First-principles data

The 193Ir Mössbauer spectrum of SrIrPdGa2 (I-4m2) was studied in DFT-r2SCAN, where its Ir Mössbauer ΔE_Q equals 0.43 mm/s, its V_zz(Ir) equals 2.81 ×10²¹ V/m² and its η of the EFG at Ir equals 0.00. Within DFT-r2SCAN, the Mössbauer hyperfine parameters of 193Ir in IrSi2Y2 (No. 127) is found to have an Ir Mössbauer ΔE_Q of 0.86 mm/s, a V_zz(Ir) of 5.55 ×10²¹ V/m² and a η of the EFG at Ir of 0.00. The Mössbauer hyperfine parameters of 197Au in Au3Ca (No. 194) was studied in DFT-r2SCAN, where its Au Mössbauer ΔE_Q equals 1.26 mm/s, its V_zz(Au) equals 11.5 ×10²¹ V/m² and its η of the EFG at Au equals 0.49. The 197Au Mössbauer spectrum of Zr4AuC2P (P-6m2) was studied in DFT-r2SCAN, where its Au Mössbauer ΔE_Q equals -2.27 mm/s, its V_zz(Au) equals -21.4 ×10²¹ V/m² and its η of the EFG at Au equals 0.00. Within r²SCAN+rVV10, the Mössbauer hyperfine parameters of 197Au in AuI5Li4 (No. 160) is found to have an Au Mössbauer ΔE_Q of 0.07 mm/s, a V_zz(Au) of 0.67 ×10²¹ V/m² and a η of the EFG at Au of 0.00. The 197Au Mössbauer spectrum of AuSn (I4/mmm) was studied in DFT-r2SCAN, where its Au Mössbauer ΔE_Q equals -0.56 mm/s, its V_zz(Au) equals -5.14 ×10²¹ V/m² and its η of the EFG at Au equals 0.42. Within DFT-r2SCAN, the 197Au Mössbauer spectrum of Pd5AuSn3 (P63/mcm) is found to have an Au Mössbauer ΔE_Q of -1.41 mm/s, a V_zz(Au) of -13.3 ×10²¹ V/m² and a η of the EFG at Au of 0.00. Within DFT-r2SCAN, the Mössbauer hyperfine parameters of 197Au in AuLa2Pt (No. 11) is found to have an Au Mössbauer ΔE_Q of 2.30 mm/s, a V_zz(Au) of 21.0 ×10²¹ V/m² and a η of the EFG at Au of 0.44. Within DFT-r2SCAN, the 197Au Mössbauer spectrum of La2Cu4AuSn3 (P-4m2) is found to have an Au Mössbauer ΔE_Q of 2.10 mm/s, a V_zz(Au) of 19.8 ×10²¹ V/m² and a η of the EFG at Au of 0.00. Within DFT-r2SCAN, the 193Ir Mössbauer spectrum of IrPTe (Pbca) is found to have an Ir Mössbauer ΔE_Q of -1.49 mm/s, a V_zz(Ir) of -8.53 ×10²¹ V/m² and a η of the EFG at Ir of 0.93. The Mössbauer hyperfine parameters of 193Ir in Ir2NiZn4 (No. 139) was studied in DFT-r2SCAN, where its Ir Mössbauer ΔE_Q equals -2.22 mm/s, its V_zz(Ir) equals -13.0 ×10²¹ V/m² and its η of the EFG at Ir equals 0.80. The Mössbauer hyperfine parameters of 193Ir in GaHfIrPd (No. 119) was studied in DFT-r2SCAN, where its Ir Mössbauer ΔE_Q equals -1.96 mm/s, its V_zz(Ir) equals -12.7 ×10²¹ V/m² and its η of the EFG at Ir equals 0.00. Within r²SCAN+rVV10, the 197Au Mössbauer spectrum of Pd4AuTe8 (R-3m) is found to have an Au Mössbauer ΔE_Q of 0.22 mm/s, a V_zz(Au) of 2.05 ×10²¹ V/m² and a η of the EFG at Au of 0.00. The Mössbauer hyperfine parameters of 193Ir in InIr2Ti6 (No. 12) was studied in DFT-r2SCAN, where its Ir Mössbauer ΔE_Q equals 1.83 mm/s, its V_zz(Ir) equals 11.3 ×10²¹ V/m² and its η of the EFG at Ir equals 0.55. Within r²SCAN+rVV10, the Mössbauer hyperfine parameters of 197Au in C16H20AuN4NaO4S6 (No. 2) is found to have an Au Mössbauer ΔE_Q of 2.11 mm/s, a V_zz(Au) of 18.5 ×10²¹ V/m² and a η of the EFG at Au of 0.68. Within DFT-r2SCAN, the Mössbauer hyperfine parameters of 197Au in Au2SnSr2 (No. 15) is found to have an Au Mössbauer ΔE_Q of 4.36 mm/s, a V_zz(Au) of 40.5 ×10²¹ V/m² and a η of the EFG at Au of 0.31.